Calculated properties

PBEsol+DMFT at 600 K with a fixed double counting, paramagnetic predicts that V4Ni5 in I4/mmm has a calculated paramagnetic-phase band gap from dynamical mean-field theory of 0.0 eV, a DMFT mass enhancement of 1.40, a Sommerfeld coefficient γ per formula unit from DMFT of 32.0 mJ/(mol K²), a maximum DMFT instantaneous local moment √⟨m_z²⟩ of 1.92 Bohr magnetons and a largest long-lived local moment of the paramagnet along a single axis from dynamical mean-field theory of 0.35 Bohr magnetons.